HSE06 run on MgCd₂Zn₆ in C2/m (remark: doubtful: it includes the strain energy of another functional's geometry) finished: formation energy = 0.05 eV per atom
AM05 run on ordered Ta₀.₂₅Nb₀.₇₅Pt₂ in Immm (remark: doubtful: it includes the strain energy of another functional's geometry) finished: formation energy = -0.68 eV per atom
HSE06 run on HfZr₂TiO₈ in I4/mmm (remark: doubtful: it includes the strain energy of another functional's geometry) finished: formation energy = -3.42 eV per atom
r2SCAN run on BaCa2Sn in Cmcm finished: formation energy = -0.55 eV per atom